DFT results

clean Mo(110), reaction SiMe3(NHSiMe3) → SiMe3* + NHSiMe3* (SiMe3(NHSiMe3) = hexamethyldisilazane), slab cell with a surface area of 1.12 nm² | optB88-vdW//r2SCAN+rVV10 (remark: not checked against measurements) | reaction energy from the separated reactants to the adsorbed products: -2.11 eV
the reaction CH3C(C)CH3* + O* → CH3C(C)CH2* + OH* on Ru(0001) | rev-vdW-DF2 (remark: not checked against measurements) | reaction energy with each species adsorbed separately: 0.46 eV